{"compound": "Sr2TaNb4CO8", "space_group": "C2", "system": "far pair", "method": "r2SCAN", "shortest distance between the two C atoms [Å]": 4.878}
{"compound": "Pd5Al3", "space_group": "P63/mcm", "system": "neutral Xe interstitial, 32-atom cell", "method": "r2SCAN", "largest shift of a host atom [Å]": 3.225}
{"compound": "ordered TaW0.5Mo1.5N2", "space_group": "P4mm", "method": "HSE06", "density of states within about 0.4 eV of the Fermi level [states/eV per atom]": 0.224}
{"compound": "spinel Ni2GeO4", "system": "vanadium substitutional on Ge, on 1 of 4 sublattice sites", "method": "r2SCAN", "lattice constant a [Å]": 8.232, "mean distance from the doped site to its 4 nearest neighbours [Å]": 1.821, "change in volume per atom [%]": 0.379}